Computed values

| compound | theory | remark | result |
|---|---|---|---|
| NiGe(011) (Pnma) deposited on Li2CN2(101) (I4/mmm) | r2SCAN+rVV10 | - | closest atomic contact across the interface 2.10 Å; interface dipole potential 2.09 eV |
| ZnS/ZnxMg1−xS (x = 0.5625) heterostructure, (001) orientation, at the in-plane lattice constant of ZnS | HSE06+SOC | - | conduction band discontinuity ΔEc (positive if higher in the second layer) 0.064 eV; valence band discontinuity ΔEv (positive if higher in the first layer) 0.345 eV; theoretical energy gap of the first layer 3.388 eV; theoretical energy gap of the second layer 3.797 eV |
| NdSe(100) (Fm-3m) deposited on Rb2O(100) (Fm-3m) | r2SCAN+rVV10 | this method failed a lab check: work of separation | work of separation per unit area 0.26 J m-2 |
| AlF3(01-12) (R-3c) on RbI(110) (Fm-3m) | r2SCAN+rVV10 with HSE06 band edges | - | valence band discontinuity ΔEv (positive if higher in the film) -5.53 eV; conduction band discontinuity ΔEc (positive if higher in the film) 0.61 eV |